Simulation summary

Compound, Theory, Work of separation (WoS) [J m⁻²], Minimum distance across the interface d_min [angstrom], Contact potential difference Φ(LaPt₂) − Φ(NbPd₃) [eV]
NbPd₃(001) covered by LaPt₂(100), r2SCAN+rVV10, 4.04, 2.70, -0.81